First-principles data

compound & symmetry & functional & calculated band gap [eV] \\
\hline
LiBi$_{2}$OsO$_{6}$ & R3, no. 146 & hybrid DFT (HSE06) & 2.1 \\